Computed values

HSE06 predicts that Cd2Hg4Te3SSe2 (space group P1, no. 1) (remark: doubtful: it includes the strain energy of another functional's geometry) has a CdHg2S2Se–CdHg2Te2Se mixing energy (Cmc21 endmembers as reference) of 9.049 meV atom⁻¹.